First-principles data

Q: What does a mean-field microkinetic model on rev-vdW-DF2 (worse than guessing on published processes) give for Mo-on-Mo(110) thermal ALD (MoCl₅ → AlH₃(N(CH₃)₃)) (doses: 10 Pa for 2 s then 100 Pa for 10 s, with 5 s purges) (remark: this model missed its lab check; some by-products' volatility is assumed; saturation is unsure, as dense layers rebuild the surface; by-products leave only because the model's crowding weakens their binding; the cycles deposit an excess of the co-reactant's metal, off the film's composition, with solid C favoured; the co-reactant alone keeps depositing its own metal)?
A: The net Mo deposition per ALD cycle at 300 °C is 18 atoms/nm² and the net Mo deposition per ALD cycle at 400 °C is 18 atoms/nm².